[r2SCAN meta-GGA] Cr4Al11 (P-1), at 8 gigapascals (remark: doubtful: the cells may differ in a second way, such as a distortion that only some of them made, so their differences needn't come from the stated change): d_max from Cr to its first coordination shell = 2.842 Å, relative change in volume ΔV/V_0 = -7.305 %
[r2SCAN meta-GGA] WCrNi (Imma): d_max from Cr to its first coordination shell = 2.374 Å
[DFT (PBEsol)] CrCo2 (Cm), at 12 gigapascals: d_max from Cr to its first coordination shell = 2.482 Å, relative change in volume ΔV/V_0 = -3.842 %
[DFT (PBEsol)] Cr2Co3Ir3 (Fmmm) (remark: doubtful): d_max from Cr to its first coordination shell = 2.591 Å
[r2SCAN meta-GGA] CrMoAs2 (Pmc21), at 12 gigapascals: d_max from Cr to its first coordination shell = 2.482 Å, relative change in volume ΔV/V_0 = -5.841 %
[r2SCAN meta-GGA] trichromium dicarbide (Cmcm), uniaxially strained by +1.2% along [010]: d_max from Cr to its first coordination shell = 2.138 Å, strain averaged over the two transverse directions = -0.330 %
[r2SCAN meta-GGA] Ta11Cr (Cmmm), under biaxial strain of +2.4% in the (001) plane: d_max from Cr to its first coordination shell = 2.824 Å, lattice strain perpendicular to the (001) planes = -2.755 %
[DFT (PBEsol)] Cr3Au5 (Cmmm), at 4 gigapascals (remark: not the ground state): d_max from Cr to its first coordination shell = 3.098 Å, relative change in volume ΔV/V_0 = -2.729 %